According to DFT-PBEsol, BaSrBiAsO6 (No. 146) has a compression modulus of 135 GPa.
At the r²SCAN-L level, molybdenum diselenide (No. 166) shows a near-Fermi-level density of states (DOS, window half-width ≈ 0.2 eV) of 0.378 states/eV per atom and a Fermi-surface average of v_F of 3.358 10⁵ m/s.
According to r²SCAN+D3(BJ), In4Se5S (Cm) (+2.4% uniaxial strain along [010]) has a maximum first-shell Se–neighbour separation r_max of 2.840 Å and an average lateral strain of -0.671 %.
According to DFT-HSE06, Pb3MgPtTe5 (No. 160) has a volume per atom of 29.7 Å³ per atom.